DFT results

We ran transition-state theory on r²SCAN+rVV10 (no better than guessing on published processes) on the initial uptake of bis(ethylcyclopentadienyl)ruthenium after the inhibitor 3-hexyne (100 Pa; a layer with a one-molecule gap in each cell wherever it stays) on bare ruthenium(0001) versus amorphous TiO2, OH coverage 4.1 nm⁻² (10 Pa precursor partial pressure) (remark: this method missed its lab check on sticking probabilities; first steps on ideal surfaces, not a film's selectivity; one patch of a glass that a learned potential made; this approach missed its lab check on selectivity; uptake on Ru(0001) is rough; uptake on TiO2 is rough) and found that its log10 of the uptake rate on Ru(0001) over that on TiO2 (150 °C) is 15.8, its log10 of the uptake rate on Ru(0001) over that on TiO2 (250 °C) is 6.7 and its log10 of the uptake rate on Ru(0001) over that on TiO2 (350 °C) is 5.2.
We ran r²SCAN on a freestanding 0.54 nm (010) film of orthorhombic platinum monosilicide [Pnma] (3-atomic-layer film with current flowing along [001] at 300 K) (remark: not checked against measurements) and found that its ballistic conductance per width is 3.14 G₀/nm, its ballistic conductance per cross-sectional area is 0.449 ×10¹⁵ S/m², its ratio to the bulk's ballistic conductance per area is 1.15 and its ratio to the bulk's conductivity (at the same constant relaxation time) is 0.722.
When an undercoordinated Si site (one dangling bond, three bonds to Si) occupied by Sb instead of Si near the interface between a film of HfO2 and its Si(001) substrate (0.7 Å from the bottom HfO2/Si(001) interface (interface 2), on the Si side) is calculated with HSE06 (remark: one site in one model), the net spin moment (charge state 0) is 0.00 μB, the length of the Sb atom's shortest bond, to Si (charge state 0) is 2.553 Å and the intrinsic atomic orbital (IAO) charge of the Sb atom (charge state 0) is -0.06 e.
When an In atom (neighbours O at 2.12, 2.14, 2.19, 2.20, 2.22 and 2.33 Å; nearest metal In at 3.16 Å; 4.0 Å from the defect) at an O vacancy (charge +1; the missing O was bonded to 2 Ga and 1 Zn; nearest metals Ga at 1.8 Å, Ga at 1.8 Å, Zn at 2.4 Å, Ga at 3.9 Å and In at 3.9 Å) in InGaZnO4 with an amorphous structure is calculated with HSE06 on r²SCAN geometries (remark: not checked against measurements; a learned potential made the glass; this method's Ga and In couplings were 30 to 70% too small in two measured radicals; the isotropic part lacks core polarization; this form is never the stable one in HSE06), the isotropic ¹¹⁵In hyperfine coupling is -12.0 MHz, the principal ¹¹⁵In hyperfine value (smallest in size) is -11.0 MHz, the principal ¹¹⁵In hyperfine value (middle in size) is -12.4 MHz and the principal ¹¹⁵In hyperfine value (largest in size) is -12.5 MHz.
We ran PBEsol on a 6-atom Mo cluster on Mo(110) (unreacted with the surface) (remark: the same calculation in r2SCAN+rVV10 missed its lab check) and found that its energy of the heaped or upright form less the flat-lying form is 2.00 eV.
When 2H-MoSe2 (P63/mmc) with a substitutional P_Se density of 6.7×10²⁰ cm⁻³ (2.08% of the Se sublattice) (layered bulk, neutral dopants in a periodic supercell, undoped r2SCAN+rVV10 lattice parameters, without SOC) is calculated with LAK on r²SCAN+rVV10 geometries (remark: not checked against measurements), the number of free holes per dopant is 1.
We ran ωB97X-D3(BJ) on an intermediate of the gas-phase reaction HfCl4 + SiH3OSiOSiH3 → Hf(SiCl(OSiH3)2)Cl3 (singlet, with both the old and the new bonds; second reactant: a molecular model of a twofold Si, which is a silylene; surface modeled: silica) and found that its Hf-Cl distance (bond that the reaction breaks) is 2.66 Å, its Hf-Cl Mayer bond order (bond that the reaction breaks) is 0.44, its Hf-Si distance (bond that the reaction forms) is 2.93 Å, its Hf-Si Mayer bond order (bond that the reaction forms) is 0.06, its Si-Cl distance (bond that the reaction forms) is 2.30 Å and its Si-Cl Mayer bond order (bond that the reaction forms) is 0.76.
We ran RPBE on r²SCAN geometries on the antiphase boundary on (111) in Pt3Ti [Pm-3m] (with a shift of 1/2[1-10]) (remark: the same calculation in r2SCAN missed its lab check) and found that its fault energy is 229 mJ/m².
When an added W atom in a-TaN (atom relaxed after insertion at the largest voids, unweighted mean over sites) is calculated with RPBE on r²SCAN geometries (remark: the same calculation in r2SCAN missed its lab check; a learned potential made the glass; other atoms move most in some hops; the glass settled further at some sites; some hops end in hardly any well; single hops understate the barrier to diffusion), the barrier of the easiest single hop is 1.83 eV and the solution energy at the easiest hop's saddle (against bulk W) is 3.18 eV.
We ran PBE0-D3(BJ)//ωB97X-D3(BJ) on the vapor-phase elimination of atomic O from TeO2(OH) to give TeO(OH) (remark: not checked against measurements) and found that its bond dissociation energy at 0 K is 2.50 eV.
When the reaction RhCp(CO)2* → Rh(CO)2* + (Cp)* on Rh(111) precovered with 1.3 (Cp) per nm² (1.57 nm² cell) is calculated with r²SCAN+rVV10//rev-vdW-DF2 (remark: the same calculation in rev-vdW-DF2 missed its lab check on clean surfaces' barriers; DFT didn't follow the whole path; the slab's lower magnetic state isn't used), the energy of the transition state relative to the gas-phase reactant is -3.19 eV.
When SnO2 anatase (fully relaxed, I41/amd, axes of the ideal anatase cell, a ≤ b) is calculated with LDA (remark: the same calculation in r2SCAN+rVV10 missed its lab check), the soft-mode frequency along a is 247 cm-1, the soft-mode frequency along b is 247 cm-1, the soft-mode frequency along c is 443 cm-1, the soft-mode share of the ionic permittivity along a is 0.62, the soft-mode share of the ionic permittivity along b is 0.62 and the soft-mode share of the ionic permittivity along c is 1.
When the aqueous conversion of [Cd(C6H4O2)(H2O)3] (trigonal bipyramidal, singlet, ligand bound by 2 phenolic O) to [Cd(C6H5O2)(OH)(H2O)5] (pentagonal bipyramidal, singlet, ligand bound by 1 phenolic O, protonated at phenolic O) (balanced by liquid water; ligand, in any protonation state: catecholate) is calculated with ωB97M-V/SMD//B3LYP-D4 with 12 explicit outer waters and a learned potential's vibrations (remark: not checked against measurements; unsure by about 10 kJ/mol), the standard Gibbs energy change at 25 °C is 45.0 kJ/mol.
When the O-site N dopant in amorphous InGaZnO (In/Ga/Zn = 2/1/3) (O site originally coordinated by two Zn (1.88, 1.92 Å) and one In (2.04 Å), Fermi level at the CBM, referenced to ½N2 and ½O2) is calculated with DD-PBE0 (remark: a learned potential made the glass; not checked against measurements, and a related check on crystals missed; one site in one model; includes a lasting rearrangement of the glass), the formation energy (charge +1) is 4.67 eV.
When the IrSi(011) surface step from IrCl(CO)3* + SiI3* to Ir(CO)3* + SiClI3* (terminating layer Si, crystal axes b < a < c) is calculated with RPBE//rev-vdW-DF2 (remark: this method puts whole depositions too far uphill), the reaction energy (each species adsorbed separately) is 0.86 eV.
When the reaction Sn* + TMEDA(g) → Sn(TMEDA)* (TMEDA = tetramethylethylenediamine) at a top Sn atom (originally bonded to 6 F) on (001) SnF4 surface (in-plane supercell area: 1.65 nm2) is calculated with HSE06-D3(BJ)//r²SCAN+rVV10 (remark: not checked against measurements), the reaction energy of the ligand's uptake is -1.64 eV.
We ran r²SCAN on cubic MoZn7 intermetallic [Fm-3m] and found that its lattice constant a is 7.702 Å.
We ran rev-vdW-DF2 on SiH2Cl2 adsorbed on bare Ir(111) (coverage 0.98 per nm², reacted: split into SiCl2 (on Ir) and 2 × H (on Ir), 2 Si-H bonds opened) and found that its shortest bond from adsorbate Si to surface Ir is 2.31 Å.
We ran one-shot HSE06 on r²SCAN+rVV10 orbitals and geometries on an m-Hf0.5Zr0.5O2 (010) slab in vacuum (P21/c, 5 cation layers) (alternating Hf/Zr atomic layers, clean surfaces) (remark: not checked against measurements; it may have no barrier to the lower form; only metastable) and found that its surface energy (mean of both faces) is 1.70 J/m² and its energy relative to the bulk monoclinic (P21/c) phase is 563.6 meV per cation.
When polar orthorhombic HfO2 (No. 29) with 3.12% of the anions replaced by N and 1.56% of the O sites vacant to balance charge (variable-cell relaxation to zero stress, Hf32O61N2 supercell) is calculated with r²SCAN (remark: not checked against measurements), the mean optical permittivity is 4.78.
When cyclohexene adsorbed on hydroxylated α-Al2O3(0001), with 15.3 bridging OH per nm² (coverage 0.73 per nm², intact) is calculated with r²SCAN+rVV10, the net Bader charge on the adsorbate is 0.02 e and the vacuum level shift on adsorption is 0.09 eV.
When a Si vacancy near the interface of pseudomorphic Si0.75Ge0.25 on Si(001) (0.7 Å into the Si from interface 1, at a site bonded to 4 Si, Fermi level at the VBM of Si0.75Ge0.25, against Si) is calculated with HISS (remark: one site in one model; not checked against measurements), the formation energy (charge -2) is 6.22 eV.
When the etch step (*Si)2(*SiF)SiF + H(g) → (*Si)(*SiF)SiHF + *Si• (H• breaking the Si-Si back bond) on Si(100)-(2×1), with one F on each dimer atom (1.18 nm² cell) is calculated with HSE06-D3(BJ)//r²SCAN+rVV10 (remark: not checked against measurements), the reaction energy (from the separated reactants to the product) is -1.03 eV.
We ran HSE06 + Boltzmann transport with a constant mean free path on tetragonal calcium nickel nitride [P4_2/mmc] (r²SCAN geometry) (remark: not checked against measurements) and found that its transverse orbital magnetoresistance Δρ/ρ (averaged over three axes, with field times mean free path at 100 T nm) is 0.76 %, its transverse orbital magnetoresistance Δρ/ρ (averaged over three axes, with field times mean free path at 1000 T nm) is 27 %, its longitudinal orbital magnetoresistance Δρ/ρ (averaged over three axes, with field times mean free path at 100 T nm) is 0.55 % and its longitudinal orbital magnetoresistance Δρ/ρ (averaged over three axes, with field times mean free path at 1000 T nm) is 6.1 %.
When wurtzite AlN doped with 25% B on the cation sites, with the dopants aligned in continuous columns along the c axis (Al36B12N48 supercell, zero stress, monodomain) is calculated with r²SCAN+rVV10 (remark: this method missed its lab check), the piezoelectric constant d33 is 4.2 pm/V, the piezoelectric constant d31 is -1.6 pm/V, the piezoelectric constant d15 is -0.9 pm/V and the piezoelectric constant d33,f of a clamped film (along c) is 3.13 pm/V.
We ran ωB97X-D3(BJ) on gaseous ScH3⁻ (doublet, anion of: scandium trihydride) and found that its zero-point energy is 0.298 eV.
We ran B3LYP-D4/C-PCM with no outer waters on [TeO(HO2)3(OH)2]- (solvent: water) (octahedral, singlet, ligand bound by 3 O, protonated at O ×3; ligand, in any protonation state: peroxide) and found that its O-H bond length of the most positive H is 0.977 Å, its zero-point energy is 211.1 kJ/mol and its coordination number of Te is 6.
When gaseous TaCl2I (name: dichloroiodotantalum) is calculated with ωB97M-V//ωB97X-D3(BJ) (remark: the singlet is spin-contaminated, so the true gap may differ much; a ground state's spin is unsure), the electronic energy of the singlet relative to the triplet is 0.05 eV.
We ran B3LYP-D4/C-PCM on the third intermediate in the aqueous cleavage of the Si-C bond of Si(OH)3-CH2SiH3 (a cluster model of SiC or SiCO) by acid hydrolysis with H3O⁺ (3 further explicit waters, etchant at 1 mol/L, dissociative path; at this point: with the bond broken and nothing in its place) and found that its Si-C distance (bond to the leaving group) is 3.731 Å.
We ran transition-state theory on ωB97M-V//r²SCAN+rVV10 on the reaction N-H* + Mo(NtBu)2(NMe2)2 → N-Mo(NtBu)2(NMe2)* + HNMe2 (Mo(NtBu)2(NMe2)2 = bis(tert-butylimido)bis(dimethylamido)molybdenum) at a full inhibitor layer of acetic acid (bound by AcOH + NH2* → C2H3O2* + NH3; 4.3 per nm²), less one molecule per cell, on NH2/NH-terminated amorphous Si3N4 (4.3 NH2/nm², 4.3 NH/nm²) (cell footprint 1.16 nm², gas pressure set to 10 Pa) (remark: not checked against measurements; an unconfirmed saddle; its edge-sharing tetrahedra may be unusually reactive; one patch of a glass that a learned potential made; the slab has a lower form; with estimated vibrations) and found that its Arrhenius activation energy of the reaction from the adsorbed state (250 °C) is 1.49 eV, its log10 of the rate constant of the reaction from the adsorbed state in s⁻¹ (250 °C) is -5.1, its log10 of the reverse rate constant in s⁻¹ (250 °C) is 9.4 and its log10 of the reaction probability per collision (250 °C) is -15.2.
When tetragonal SrAu2Sn2 intermetallic [P4/nmm] (r²SCAN geometry) is calculated with PBEsol + Boltzmann transport with a constant mean free path (remark: the same calculation in r2SCAN missed its lab check), the ordinary weak-field Hall coefficient at 295 K (negative if electron-like) (field along a) is 4.81 ×10⁻¹⁰ m³/C, the ordinary weak-field Hall coefficient at 295 K (negative if electron-like) (field along c) is -1.64 ×10⁻¹⁰ m³/C and the ordinary weak-field Hall coefficient at 295 K (negative if electron-like) (averaged over directions) is 2.66 ×10⁻¹⁰ m³/C.
When (0001)-oriented wurtzite ZnO between short-circuited niobium-terminated NbN(111) electrodes (film: 8 cation layers, single domain, electrodes: rock-salt NbN strained to film) is calculated with r²SCAN+rVV10 (remark: not checked against measurements), the lower principal strain of the electrode to fit the film (positive if tensile) is 3.7 % and the higher principal strain of the electrode to fit the film (positive if tensile) is 3.7 %.